Simulation summary

- BaLa2O2 (I4/mmm, tetragonal): SevenNet-0 (machine-learned potential) formation energy per atom -2.33 eV/atom
- BaSbO3 (C2/m): DFT (PBEsol) formation energy per atom -2.16 eV/atom